First-principles data

| crystal | functional | result |
|---|---|---|
| P substituting for Ge in an amorphous Ti0.50(Si,Ge)0.50 contact film on Si0.5Ge0.5 (sample 10, site 11, 6 Ti and 2 Si neighbors) | r2SCAN (VASP, relaxed, k points: 4) | dopant segregation energy referenced to the bulk -1.39 eV; n-SBH change -0.026 eV; ΔV (doped − undoped) -5.75 Å^3 |
| B-for-Si substitution in layer 2 of a-Ti0.50Si0.50/Si interface sample 16 (site 2, NN: 1 Ti + 3 Si) | HSE06 + spin-orbit coupling | dopant segregation energy referenced to the bulk -0.72 eV; n-SBH change 0.117 eV |